## BAs [P3m1, trigonal], atomically thin sheet, 1L
DFT-LDA results
remark: doubtful
hole mass (harmonic mean over directions): 0.157 m_e